According to MACE-MPA-0 (machine-learned potential), Li3AsSSe3 [Amm2, orthorhombic] (42% unlike-species pairs, Cm ordering) (remark: doubtful: it relaxed to a cell whose proportions differ from the given one's by over 8%) has a highest zone-center phonon frequency of the computed cell of 419.7 cm^-1 and an E − E(Cm order, 50% unlike pairs) of 128.4 meV per atom.